DFT results

According to ωB97X-D3(BJ), the transition state of the gas-phase protolysis Ru(EtCp)(dmpd) + HCOOH → Ru(HCOO)(dmpd) + EtCpH (singlet path; EtCpH: 1-ethylcyclopentadiene, dmpd: 2,4-dimethylpentadienyl) has a r_Ru–C (breaking bond) of 2.19 Å, a Mayer bond order of the scissile ruthenium–carbon bond of 1.84, a r_H–O (breaking bond) of 1.85 Å, a Mayer bond order of the scissile hydrogen–oxygen bond of 0.09, a d(Ru–O) of the forming bond of 3.22 Å and a forming-bond Ru-O Mayer BO of 0.12.